Computed values

According to GW (G0W0 from r2SCAN), RhAgP$_2$Se$_6$ (C2/c) has a computed band gap E$_g$ of 1.9 eV.